Calculated properties

crystal & symmetry & case & method & remark & result \\
\hline
PtHfSi & Pnma & +0.5% isotropic strain within the (001) plane & PET-OMat-S+D3(BJ) (machine-learned potential) & - & lowest optical phonon at the zone centre (negative if imaginary) 83.01 cm⁻¹ \\
Zn₂AgMg & Fm3̄m & 12 GPa & PET-MAD-S 1.6 (machine-learned potential) & - & lowest optical phonon at the zone centre (negative if imaginary) 154.3 cm⁻¹ \\
Mo₂VN₃ & P6̄m2 & - & SevenNet-0 (machine-learned potential) & - & lowest optical phonon at the zone centre (negative if imaginary) 80.44 cm⁻¹ \\
Ge₂SSe & - & ultrathin sheet, biaxial in-plane strain ε = +2% & PET-MAD-S 1.6 (machine-learned potential) & doubtful: it relaxed to a cell whose proportions differ from the given one's by over 8% & lowest optical phonon at the zone centre (negative if imaginary) 37.65 cm⁻¹ \\
rutile tungsten dioxide & - & - & DFT (LDA) & - & lowest optical phonon at the zone centre (negative if imaginary) 128.7 cm⁻¹ \\
Re₇Ta₃ & P3m1 & - & MACE-MPA-0 (machine-learned potential) & - & lowest optical phonon at the zone centre (negative if imaginary) -64.77 cm⁻¹ \\
antifluorite beryllium carbide & - & - & AM05 & - & lowest optical phonon at the zone centre (negative if imaginary) 660.4 cm⁻¹ \\
CdMgSe₂ & P3m1 & at the lattice parameters of MgCdS₂ & PET-MAD-S 1.6 (machine-learned potential) & - & lowest optical phonon at the zone centre (negative if imaginary) 23.07 cm⁻¹ \\
MgZnO2 & P3m1 & +2% biaxial strain in the (11-20) plane & rigid-ion Morse (force field) & - & lowest optical phonon at the zone centre (negative if imaginary) 125.4 cm⁻¹ \\
D022 tantalum trialuminide & - & uniaxial strain ε = +2% along [110] & EAM (force field) & - & lowest optical phonon at the zone centre (negative if imaginary) 116.8 cm⁻¹ \\
Bi₂PbTe₄ & I4̄m2 & - & PET-MAD-S 1.6 (machine-learned potential) & - & lowest optical phonon at the zone centre (negative if imaginary) -67.62 cm⁻¹ \\
SnGeSe₂ & Pmn2₁ & at the lattice parameters of SnGeS₂ & rVV10 & - & lowest optical phonon at the zone centre (negative if imaginary) 38.27 cm⁻¹ \\
AlGaCo₂ & P4/mmm & biaxially strained by +2% in the (110) plane, cell otherwise fixed & PET-MAD-S 1.6 (machine-learned potential) & - & lowest optical phonon at the zone centre (negative if imaginary) 173.5 cm⁻¹ \\
Mg2ZnO3 & Immm & +2% biaxial strain in the (010) plane, other dimensions held & DFT (PBE) & - & lowest optical phonon at the zone centre (negative if imaginary) 117.7 cm⁻¹; mean electronic relative permittivity 3.912 \\
Ga₃P₂As & P3m1 & uniaxial strain ε = +2.25% along [0001] & PET-OMat-S (machine-learned potential) & - & lowest optical phonon at the zone centre (negative if imaginary) 61.52 cm⁻¹ \\
In₂CuAg₅ & Pmm2 & - & MACE-MPA-0 (machine-learned potential) & - & lowest optical phonon at the zone centre (negative if imaginary) 55.24 cm⁻¹ \\
Sr₄As₂O & I4/mmm & - & SevenNet-l3i5 (machine-learned potential) & - & lowest optical phonon at the zone centre (negative if imaginary) -39.81 cm⁻¹ \\
Ga₂PN & P4̄m2 & 8 GPa & PBE+D4 & - & lowest optical phonon at the zone centre (negative if imaginary) 140.9 cm⁻¹ \\
GaAl₂InO₆ & R3 & +3% isotropic strain within the (0001) plane & DFT (r2SCAN) & - & lowest optical phonon at the zone centre (negative if imaginary) 155.4 cm⁻¹; mean electronic relative permittivity 3.797; long-wavelength refractive index (mean over directions) 1.948; birefringence (extraordinary less ordinary index) -0.068 \\
GeMgSeTe & P4/mmm & - & DFT (PBEsol) & - & lowest optical phonon at the zone centre (negative if imaginary) -99.86 cm⁻¹ \\
scandium tantalate (ScTaO₄) & Cmmm & - & MACE-MPA-0 (machine-learned potential) & - & lowest optical phonon at the zone centre (negative if imaginary) 16.34 cm⁻¹ \\
CuInW2O8 & P2 & - & PET-OMAD-S+D3(BJ) (machine-learned potential) & - & lowest optical phonon at the zone centre (negative if imaginary) 85.94 cm⁻¹ \\
AlGaCo & F4̄3m & - & DFT (PBE) & - & lowest optical phonon at the zone centre (negative if imaginary) 203.8 cm⁻¹ \\
CuNiCo₂ & R3m & - & MACE-MPA-0 (machine-learned potential) & - & lowest optical phonon at the zone centre (negative if imaginary) 93.15 cm⁻¹ \\